With PBE, we obtain for a (100)-oriented LiGaSSe surface (space group No. 31) (slab thickness = 3.9 Å) (remark: doubtful: it includes the strain energy of another functional's geometry) a surface energy γ of 0.23 J/m^2.
With PBE, we obtain for a (11-20)-oriented delafossite copper indium oxide surface (space group No. 166) (slab thickness = 10.1 Å) a surface energy γ of 0.82 J/m^2.
With PET-OMat-S (machine-learned potential), we obtain for the (010) surface of Pd2GeSi (space group P21/m) (6.9 Å film) a surface energy γ of 1.05 J/m^2.
Calculations on a (11-20)-oriented WC-type niobium nitride surface (slab thickness = 14.8 Å) with RPBE (remark: doubtful: it includes the strain energy of another functional's geometry) yield a surface energy γ of 2.64 J/m^2.
With PET-OMAD-S (machine-learned potential), we obtain for a (11-20)-oriented CuAl<sub>7</sub> surface (space group No. 166) (slab thickness = 7.1 Å) a surface energy γ of 1.14 J/m^2.
With PET-OMAD-S (machine-learned potential), we obtain for a (001)-oriented W<sub>2</sub>Mo<sub>5</sub> surface (space group No. 12) (slab thickness = 10.5 Å) a surface energy γ of 3.38 J/m^2.
Calculations on a (10-10)-oriented W<sub>2</sub>Ta surface (space group No. 164) (slab thickness = 3.9 Å) with r²SCAN (remark: doubtful: it includes the strain energy of another functional's geometry) yield a surface energy γ of 3.46 J/m^2.
With RPBE, we obtain for a (010)-oriented ordered Sn<sub>0.5</sub>Ge<sub>0.5</sub>O<sub>2</sub> surface (space group No. 65) (slab thickness = 9.8 Å) (remark: doubtful: it includes the strain energy of another functional's geometry) a surface energy γ of 0.82 J/m^2.
Calculations on a (101)-oriented PdPb<sub>2</sub> surface (space group No. 140) (slab thickness = 11.1 Å) with r²SCAN (remark: doubtful: it includes the strain energy of another functional's geometry) yield a surface energy γ of 0.53 J/m^2.
With PBEsol, we obtain for a (11-20)-oriented ordered Sr<sub>0.25</sub>Ca<sub>0.75</sub>O surface (space group No. 166) (slab thickness = 6.9 Å) a surface energy γ of 1.37 J/m^2.
With PBE, we obtain for a (010)-oriented CaZn<sub>3</sub>Se<sub>4</sub> surface (space group No. 38) (slab thickness = 15.2 Å) a surface energy γ of 0.84 J/m^2.
Calculations on a (110)-oriented MnFePtNi surface (space group No. 99) (slab thickness = 9.5 Å) with MACE-MPA-0 (machine-learned potential) yield a surface energy γ of 1.94 J/m^2.